Computed values

At the PBE+SOC level, an isolated sheet of ordered Sn0.5Ge1.5PbSe3 (remark: doubtful: it includes the strain energy of another functional's geometry) shows an alloy formation energy referenced to the corresponding SnGeSe2 and PbGeSe2 sheets of -0.241 meV atom⁻¹.